DFT results

We ran DFT (PBEsol) on the (110) surface plane of δ-titanium nitride (6.0 Å film) and found that its DOS near EF (about ±0.2 eV) is 0.546 states/eV per atom.
When the (100) surface plane of TiWGe2Si2 in C2 (6.2 Å film) is calculated with DFT (PBEsol), the DOS near EF (about ±0.2 eV) is 0.711 states/eV per atom.
We ran DFT (PBE) on a (11-20) film of AuCd (about 8 Å thick, with Li for the outermost Cd) (remark: doubtful) and found that its DOS near EF (about ±0.2 eV) is 0.352 states/eV per atom.
When the (100) surface plane of ordered Hf0.75Zr0.25N in Imm2 (4.7 Å film) is calculated with DFT (PBE), the DOS near EF (about ±0.2 eV) is 0.662 states/eV per atom.
We ran DFT (PBEsol) on Si2CGe in Cm and found that its DOS near EF (about ±0.2 eV) is 0.131 states/eV per atom.
We ran DFT (PBEsol) on the (100) surface plane of Hf2Al3 in Fdd2 (7.1 Å film) and found that its DOS near EF (about ±0.2 eV) is 0.839 states/eV per atom.
We ran DFT (PBEsol) on the (001) surface plane of Ni3Sn4 in C2/m (5.0 Å film) and found that its DOS near EF (about ±0.2 eV) is 0.711 states/eV per atom.
When rock-salt yttrium arsenide in Fm-3m is calculated with DFT (r2SCAN), the DOS near EF (about ±0.2 eV) is 0.077 states/eV per atom.
We ran DFT (PBE) on the (100) surface of HfWO4 in I-4m2 (6.0 Å film) and found that its DOS near EF (about ±0.2 eV) is 0.426 states/eV per atom.
We ran DFT (PBEsol) on the (111) surface of W in Im-3m (16.4 Å film) and found that its DOS near EF (about ±0.2 eV) is 0.488 states/eV per atom.
We ran DFT-LDA on LaRu2P2 in I4/mmm and found that its DOS near EF (about ±0.2 eV) is 0.503 states/eV per atom.
When a two-dimensional structure of RhAsI in P3m1 (3 layers) is calculated with DFT (PBE), the DOS near EF (about ±0.2 eV) is 0.549 states/eV per atom.
We ran rVV10 on BiTaS2Se2 in Cm and found that its DOS near EF (about ±0.2 eV) is 0.265 states/eV per atom.
We ran DFT (PBEsol) on the (10-10) surface plane of PdNiSi in P-62m (16.0 Å film) and found that its DOS near EF (about ±0.2 eV) is 0.304 states/eV per atom.
When SbNbS4 in P2/m is calculated with DFT-LDA, the DOS near EF (about ±0.2 eV) is 0.197 states/eV per atom.
We ran DFT (PBE) on the (001) surface plane of titanium monoboride in Pnma (4.6 Å film) and found that its DOS near EF (about ±0.2 eV) is 1.041 states/eV per atom.
When the (001) surface plane of cubic zirconium nitride (4.6 Å film) is calculated with DFT (PBE), the DOS near EF (about ±0.2 eV) is 0.479 states/eV per atom.
When the (001) surface plane of selenium monosulfide in P4/mmm (16.5 Å film) is calculated with WC, the DOS near EF (about ±0.2 eV) is 0.453 states/eV per atom.
When a two-dimensional structure of copper(II) selenide in P4/nmm (1 layer) is calculated with PBEsol+D3(BJ)+SOC, the DOS near EF (about ±0.2 eV) is 0.638 states/eV per atom.
When the (10-10) surface plane of Ti3CN2 in P-3m1 (5.2 Å film) is calculated with DFT (PBE), the DOS near EF (about ±0.2 eV) is 0.522 states/eV per atom.
We ran DFT (PBE) on TiNbCN in R3m and found that its DOS near EF (about ±0.2 eV) is 0.339 states/eV per atom.
We ran DFT (PBE) on the (100) surface plane of PtNiGeSi in Pmn2_1 (7.1 Å film) and found that its DOS near EF (about ±0.2 eV) is 0.451 states/eV per atom.
We ran DFT-LDA on ZrNiSi2 in Pmn21 and found that its DOS near EF (about ±0.2 eV) is 0.280 states/eV per atom.
When the (100) surface plane of B27 titanium monosilicide (9.7 Å film) is calculated with DFT-LDA, the DOS near EF (about ±0.2 eV) is 0.555 states/eV per atom.